crystal, case, method, remark, "average binding energy per atom of the supported cluster, free-atom reference (positive = bound) [eV]", ΔE of fission into supported clusters of size 4 and 2 [eV]
Ru_6 cluster supported on a MoTe2 monolayer, "minimum-energy configuration found, non-reacted with the surface", HSE06+D3(BJ)//r2SCAN+rVV10, the same calculation in r2SCAN+rVV10 missed its lab check; rests on an intact structure that is metastable against reacting with the surface; the program warned about an electronic state; its magnetic state differs between methods, 3.62, 2.27